Simulation summary

When NH on a distorted clean cubic TaN(100) surface (coverage 0.65 × 10¹⁴ cm⁻², molecular state) is calculated with vdW-DF2 (remark: the thin slab distorts; the surface is metastable, as it has a lower form), the shortest N-Ta bond length between adsorbate and surface is 1.79 angstrom.